Calculations on rhombohedral Cr7HgO12 [R-3] with PBE+U yield a volume of 10.4 Å³/atom. Calculations on BaCaHfTiO6 [I-4] (at 5 GPa) with LDA yield a volume of 12.1 Å³/atom. With GGA-PBE, we obtain for trigonal MoN2W [P-3m1] (+3% biaxial strain parallel to (0001)) a density of states within about 0.2 eV of the Fermi level of 0.460 states/eV per atom, a mean Fermi velocity of 6.811 10⁵ m/s and a mean in-plane stress, positive in tension of 17.74 GPa. With r²SCAN+D4, we obtain for rhombohedral As4Ga8NP3 [R3m] (-0.75% biaxial strain parallel to (0001)) an energy relative to the unstrained cell of 1.422 meV/atom and a mean in-plane stress, positive in tension of -1.542 GPa. Calculations on a 2D form of bismuth(III) telluride with PET-OMat-S+D3(BJ) (machine-learned potential) yield a lowest optical phonon at the zone centre (negative if imaginary) of 36.49 cm⁻¹. Calculations on L11 CuPt [R-3m] with r²SCAN yield a volume of 13.7 Å³/atom. Calculations on Ba2TiSnO6 [Pmm2] with revTPSS (remark: doubtful: it includes the strain energy of another functional's geometry) yield an energy of formation of -2.72 eV/atom. With PBE+D3(BJ), we obtain for cubic bismuth antimonide [F-43m] a volume of 43.6 Å³/atom.